At the optB88-vdW//r²SCAN+rVV10 level, the reaction O-H* + SiHCl3 → O-SiCl3* + H2 on SiOCH model surface of methylated a-SiO2 (2.8 Si-CH3/nm², 1.4 OH/nm²) (1.45 nm² periodic slab model) (remark: not checked against measurements; one patch of a glass that a learned potential made; the slab may have a lower form) shows a reaction energy to the adsorbed products, relative to the separated reactants of -1.49 eV, a reaction energy from the separated reactants to the separated products of -1.36 eV and an energy required to desorb the gaseous product of 0.13 eV.

At the optB88-vdW//r²SCAN+rVV10 level, the reaction [C6H5N]H* + SiH3(NiPr2) → [C6H5N]SiH3* + HNiPr2 (SiH3(NiPr2) = (diisopropylamino)silane) at a full inhibitor layer of aniline (bound by aniline → C6H6N* + ½ H2; 2.6 per nm²) on bare Mo(110) (1.54 nm² cell) (remark: not checked against measurements) shows a reaction energy to the adsorbed products, relative to the separated reactants of -0.63 eV and a reaction energy from the separated reactants to the separated products of 0.11 eV.

According to optB88-vdW//r²SCAN+rVV10, the reaction [C4H6O]H* + RuO4 → [C4H6O]ORuO2(OH)* at a full inhibitor layer of butanal (bound by butanal → C4H7O* + ½ H2; 3.8 per nm²) on Ru (0001), bare (1.57 nm² periodic slab model) (remark: not checked against measurements) has a reaction energy to the adsorbed products, relative to the separated reactants of -2.12 eV.

At the r²SCAN+rVV10//rev-vdW-DF2 level, the reaction Ir(CH2CHCH2)(CO)3* + H* → Ir(CO)3* + CH3CHCH2* on Ir(111) (remark: this method puts whole depositions too far uphill; a bond is so stretched that an adsorbate may be little more than its pieces; a ligand is bound by another atom than usual) shows a ΔE_rxn (species adsorbed separately) of 0.09 eV.

According to optB88-vdW//r²SCAN+rVV10, the reaction Ru(tmm)(CO)3 → Ru(tmm)(CO)2* + CO* (Ru(tmm)(CO)3 = tricarbonyl(trimethylenemethane)ruthenium) at a full inhibitor layer of pyrrole (bound by pyrrole → C4H4N* + ½ H2; 3.9 per nm²) on bare TiN(100) slab (1.78 nm² periodic slab model) (remark: not checked against measurements; the inhibitors move aside, over an unknown barrier) has a reaction energy to the adsorbed products, relative to the separated reactants of 0.41 eV.